Computed values

| formula | symmetry | system | functional | remark | result |
|---|---|---|---|---|---|
| LuBiO3 | R3c | - | r²SCAN | - | vibrational free energy at 50 K 50 meV atom⁻¹; vibrational free energy at 100 K 47 meV atom⁻¹; vibrational free energy at 200 K 32 meV atom⁻¹; vibrational free energy at 298 K 9 meV atom⁻¹; vibrational free energy at 600 K -102 meV atom⁻¹; vibrational free energy at 1000 K -306 meV atom⁻¹ |
| YSc₃S₆ | P2₁/m, #11 | - | r²SCAN | - | energy above hull (E_hull) 30 meV atom⁻¹; cohesive energy Ec 5.62 eV atom⁻¹; density ρ 3.39 g/cm^3 |
| Ba₃LaS₄ | P2/c, #13 | - | r²SCAN+rVV10 | - | first moment of the normalized barium partial phonon density of states 92 1/cm; first moment of the normalized lanthanum partial phonon density of states 100 1/cm; first moment of the normalized sulfur partial phonon density of states 194 1/cm |
| K₂Cu₂GeS₄ | P2/c, #13 | - | r²SCAN | - | frequency of the highest polar LO mode 397 1/cm |
| YPdAs | Pnma, #62 | holes | r²SCAN + spin-orbit coupling | The undoped crystal's own electrons and holes change the coefficient by 10 μV/K or more up to 10¹⁹ per cm³ at 300 K, up to 10²⁰ at 600 K and up to 10²⁰ at 900 K, and the second set's often at heavier doping and lower temperature too. Those values, of which some even have their sign reversed, hang on the gap, and on giving electrons and holes the same relaxation time. r2SCAN can close a real gap. HSE06 gives these bands a gap of 0.02 eV | highest power factor normalised by the relaxation time at 300 K with a Seebeck coefficient of magnitude no less than 100 microvolts per K 4.6 ×10¹⁰ W/(m K² s) |
| BiSc₃S₆ | P2₁/m, #11 | holes | HSE06 + spin-orbit coupling | - | S at carrier concentration 1e+18 cm⁻³ and T = 900 K 670 μV/K; S at carrier concentration 1e+19 cm⁻³ and T = 900 K 472 μV/K; S at carrier concentration 1e+20 cm⁻³ and T = 900 K 278 μV/K; S at carrier concentration 1e+21 cm⁻³ and T = 900 K 113 μV/K |
| zavaritskite (bismuth oxyfluoride) | - | - | r²SCAN | - | u_rms of Bi along c at 298 K 0.080 Å; square root of the mean-square displacement (MSD) of Bi along an axis normal to c at 298 K 0.087 Å; u_rms of O along c at 298 K 0.095 Å; square root of the mean-square displacement (MSD) of O along an axis normal to c at 298 K 0.091 Å; u_rms of F along c at 298 K 0.132 Å; square root of the mean-square displacement (MSD) of F along an axis normal to c at 298 K 0.132 Å |
| Cd₂PCl₂ | P2₁/c, #14 | - | r²SCAN | without LO-TO splitting | highest-frequency Γ mode without LO–TO splitting 474 1/cm |
| delafossite silver aluminate | R3̄m, #166 | - | r²SCAN | - | frequency of the highest polar LO mode 820 1/cm |
| Pb₂HgO₂Cl₂ | C2/m, #12 | at 300 K | r²SCAN+rVV10 | - | force from third-order IFCs as % of that from second-order IFCs at classical thermal displacements 20; percentage contribution of four-phonon processes to the scattering of heat-carrying phonons 25; percentage of κ_lat carried by phonon coherences 18 |
| ZnPt3O6 | Cmmm | - | HSE06 + spin-orbit coupling | - | S (undoped, 600 K) 356 μV/K; S (undoped, 900 K) 339 μV/K |
| AgB₃O₅ | Pna2₁, #33 | at 300 K | r²SCAN | - | lattice thermal conductivity 2.2 W/m·K; phonon thermal conductivity of the isotopically pure crystal 2.3 W/m·K; lattice thermal conductivity at a grain size of 100 nm 2.1 W/m·K; lattice thermal diffusivity 0.93 mm²/s; isochoric heat capacity per unit volume 2.40 MJ/(m³ K); Cv-weighted anharmonic phonon linewidth as % of frequency 1.8 |
| BiAl2S4 | P4/nnc | - | r²SCAN | - | wavenumber of the most intense Raman band 62 1/cm; percent area of the most intense Raman band 27; Raman scattering efficiency of the most intense mode 960 ×10⁻⁹ per cm per sr; total Raman scattering efficiency S 3500 ×10⁻⁹ per cm per sr; average electronic contribution to the dielectric constant 5.72 |
| CaZn(SO₄)₂ | C2/m, #12 | - | r²SCAN | has imaginary modes | min. phonon freq. (imag. as negative) -66 1/cm; highest lattice vibrational frequency 1268 1/cm; frequency of the highest longitudinal optical (LO) mode at the Γ point 1268 1/cm |
| LaMoN₃ | C2/c, #15 | electrons in the conduction band | r²SCAN + spin-orbit coupling | - | maximum power factor per unit relaxation time (PF/τ) at 300 K 15 ×10¹⁰ W/(m K² s); maximum power factor per unit relaxation time (PF/τ) at 600 K 17 ×10¹⁰ W/(m K² s); maximum power factor per unit relaxation time (PF/τ) at 900 K 20 ×10¹⁰ W/(m K² s) |
| La4Sb3 | I-43d | - | r²SCAN+rVV10 | - | rms atomic displacement of lanthanum per Cartesian direction at 0 K 0.039 Å; rms atomic displacement of antimony per Cartesian direction at 0 K 0.039 Å |